[DFT (LDA)] monoclinic Mg₂Si₂PAs₃ (C2), substitutional germanium on the phosphorus site, site fraction 1/4: total spin moment per cell = 0.911 μ_B, maximum local spin moment = 0.210 μ_B
[DFT (r2SCAN)] triclinic Ga₇N₂P₃As₂ (P1), neutral nitrogen interstitial, 28-site supercell: total spin moment per cell = 1 μ_B, maximum local spin moment = 0.160 μ_B
[hybrid DFT (HSE06)] orthorhombic BeZn₃S₂Se₂ (Cmm2), neutral beryllium vacancy, 32-site supercell (remark: doubtful): total spin moment per cell = 0.250 μ_B, maximum local spin moment = 0.035 μ_B
[r²SCAN+D3(BJ)] monoclinic pentavanadium octasulfide (V₅S₈) (C2/m), substitutional tantalum on the vanadium site (site 2 of 3), site fraction 1/10 (remark: doubtful: the cells may be in different spin or electronic states, so their differences needn't come from the stated change): total spin moment per cell = 17.99 μ_B
[DFT (r2SCAN)] Li2PtH6 (Fm-3m), In substituting for Pt, 1 in 8: total spin moment per cell = 1 μ_B, maximum local spin moment = 0.122 μ_B
[TM] pyrochlore Sc₂Mn₂O₇, substitutional yttrium on the scandium site, site fraction 1/8: total spin moment per cell = 24 μ_B, maximum local spin moment = 2.778 μ_B
[MS1] rhombohedral NbGaF₆ (R3̄), neutral gallium vacancy, 32-site supercell (remark: doubtful): total spin moment per cell = 1 μ_B, maximum local spin moment = 0.183 μ_B
[DFT-PBEsol] SrMoGeO5 (C2/c), neutral H interstitial, 32-atom cell: total spin moment per cell = 7 μ_B, maximum local spin moment = 1.112 μ_B
[r²SCAN+D4] CsNa2CuO2 (I4/mmm), neutral Na vacancy, 30-atom cell: total spin moment per cell = 1 μ_B, maximum local spin moment = 0.099 μ_B
[r²SCAN+D3(BJ)-ATM] cubic caesium hexafluorosilicate (Cs₂SiF₆) (Fm3̄m), substitutional antimony on the silicon site, site fraction 1/4: total spin moment per cell = 1 μ_B, maximum local spin moment = 0.166 μ_B
[r²SCAN+rVV10] Sr2GeO4 (Ama2), Y substituting for Sr (15-fold site), 1 in 8: total spin moment per cell = 1 μ_B, maximum local spin moment = 0.186 μ_B
[HLE16] orthorhombic germanium disulphide (GeS₂) (Fdd2), substitutional iron on the germanium site (site 1 of 2), site fraction 1/12: total spin moment per cell = 3.984 μ_B, maximum local spin moment = 3.564 μ_B
[DD-RSH-CAM] monoclinic Mg₂Cd₂Se₃Te (Cm), substitutional copper on the cadmium site (next to 4 Se), site fraction 1/8: total spin moment per cell = 1 μ_B, maximum local spin moment = 0.876 μ_B
[HSE06+D3(BJ)] monoclinic AlSeAt (C2/m), neutral astatine interstitial, 36-site supercell: total spin moment per cell = 1 μ_B, maximum local spin moment = 0.381 μ_B
[DFT-PBEsol] monoclinic La₂NiPtO₆ (C2/m), substitutional iron on the nickel site, site fraction 1/4 (remark: not the ground state): total spin moment per cell = 10 μ_B, maximum local spin moment = 3.470 μ_B
[DFT (r2SCAN)] InGa5P4As2 (Cm), neutral Ga vacancy (site 3 of 5), 36-atom cell: total spin moment per cell = 1.074 μ_B, maximum local spin moment = 0.257 μ_B
[AM05] triclinic Ag₂CuAsO₄ (P1), substitutional chlorine on the oxygen site (site 3 of 4), site fraction 1/16: total spin moment per cell = 1 μ_B, maximum local spin moment = 0.437 μ_B
[TASK] B6As5Sb (Pm), neutral As vacancy (site 4 of 5), 48-atom cell: total spin moment per cell = 1.018 μ_B, maximum local spin moment = 0.254 μ_B
[N12] ZrRhPdNi (Pmmm), Fe substituting for Rh, 1 in 8 (remark: doubtful): total spin moment per cell = 3.913 μ_B
[DFT-PBEsol] triclinic MnBi₂Te₄ (P1̄), neutral bismuth-on-tellurium antisite (site 3 of 4), 28-site supercell (remark: not the ground state): total spin moment per cell = 19 μ_B, maximum local spin moment = 4.215 μ_B
[DFT (LDA)] tetragonal BaAgTeF (P4/nmm), substitutional cadmium on the silver site, with 25% cadmium (remark: doubtful): total spin moment per cell = 0.435 μ_B, maximum local spin moment = 0.062 μ_B
[DFT (r2SCAN)] RbLiZnSe2 (I-4m2), Sb substituting for Se, 1 in 18: total spin moment per cell = 1 μ_B, maximum local spin moment = 0.345 μ_B
[r²SCAN+SOC] cubic Ba₂MgSbO₆ (Fm3̄m), substitutional manganese on the antimony site, site fraction 1/4: total spin moment per cell = 1.991 μ_B, maximum local spin moment = 2.269 μ_B, largest magnitude of the atomic orbital moment μL = 0.021 μ_B
[r²SCAN+rVV10] litharge (plumbous oxide), substitutional chromium on the lead site, site fraction 1/16: total spin moment per cell = 4 μ_B